{"formula": "SrCuO2", "case": "slab model of the (100) surface, about 9 Å thick, with Ni for the outermost Cu", "xc": "DFT (PBEsol)", "work function Φ [eV]": 2.87}
{"formula": "Cs2IrOCl5 (001) surface", "sg": "Cmcm", "case": "8.6 Å film", "xc": "SevenNet-0 (machine-learned potential)", "γ_surf [J/m^2]": 0.07}
{"formula": "orthorhombic SiSe2", "case": "beryllium substitutional on silicon, 1 in 12", "xc": "r²SCANh", "calculated largest gap near EF [eV]": 2.308, "measured": "undoped SiSe2 (phase not stated): band gap = 2.4 eV"}
{"formula": "Y2BiO2", "sg": "I4/mmm", "case": "Zr substituting for Y, 1 in 10", "xc": "DFT (PBEsol)", "lattice constant a [angstrom]": 3.829, "c [angstrom]": 13.05, "mean dopant–neighbour distance over the 4 closest atoms [angstrom]": 2.073, "ΔV_atom/V_atom [%]": -2.624}